Simulation summary

1. O₂ on Re(0001) in the presence of 3/4 ML of O adatoms: PET-MAD (a learned potential) O2 dissociation barrier 0.00 eV, O2 dissociative adsorption energy -7.62 eV
2. O₂ on Al(111) with no preadsorbed species: PET-MAD (a learned potential) O2 dissociation barrier 0.00 eV, O2 dissociative adsorption energy -10.9 eV